DFT results

Task: estimate the r²SCAN result for MgNiB (P6₂22, #180).
Answer: mismatch between the filled Ni d states and copper's 0.31 eV

Q: What does r²SCAN give for Lu2Ni12As7 (P-6)?
A: The mismatch between the filled Ni d states and copper's is 0.82 eV.

Task: estimate the r²SCAN result for Ni₃Te₄ (C2/m, #12).
Answer: mismatch between the filled Ni d states and copper's 0.77 eV

Task: estimate the r²SCAN result for Nb₃Ni₄Ge₂Sb₂ (Pmm2, #25).
Answer: mismatch between the filled Ni d states and copper's 0.14 eV

Task: estimate the r²SCAN result for MoNiP₂ (P6₃/mmc, #194).
Answer: mismatch between the filled Ni d states and copper's 0.44 eV

Q: What does r²SCAN give for NbNiSn (F4̄3m, #216)?
A: The mismatch between the filled Ni d states and copper's is 0.28 eV.

Q: What does r²SCAN give for ordered NiAs₀.₇₅P₁.₂₅ (R3, #146)?
A: The mismatch between the filled Ni d states and copper's is 0.10 eV.

Q: What does r²SCAN give for Pa2NiSbP (P63/mmc)?
A: The mismatch between the filled Ni d states and copper's is 0.08 eV.